Simulation summary

Slip by [0001] on (11-20) in CoSn (space group P6/mmm) (between atomic planes 1.31 Å apart) was studied in DFT (r2SCAN) (remark: not checked against measurements; an electronic state is unsure; a lower, probably false magnetic state was set aside), where its unstable stacking energy, atoms relaxed only perpendicular to the fault plane equals 2312 mJ/m² and its fractional slip displacement at the energy maximum, relaxed only along the plane normal equals 0.5.